r2SCAN gives LaPb2BiO6 (R-3) a CBM effective mass of 0.58 m_0.
mBEEF predicts that GaS (gallium monosulfide) (#166) has a CBM effective mass of 0.25 m_0.
PBEsol predicts that Sr2Ca2AsBiO (I4mm) has a CBM effective mass of 0.18 m_0.
sX-LDA predicts that Ca3Mg6BiSb2As3 (P31m) has a CBM effective mass of 0.13 m_0.
PBEsol gives Bi₂Si₃O₉ (#176) (+2.4% uniaxial strain along [1-100]) a CBM effective mass of 0.86 m_0.
rSCAN predicts that Sr2BiSbO6 (R-3) (at 4 GPa) has a CBM effective mass of 0.48 m_0.
r2SCAN+D3(BJ) predicts that In₇GaSe₄S₄ (#156) (at 0.5 GPa) has a CBM effective mass of 0.18 m_0.
PBEsol gives Cu4P3S4 (P-1) (on the lattice of Cu4P3Se4) a CBM effective mass of 0.51 m_0.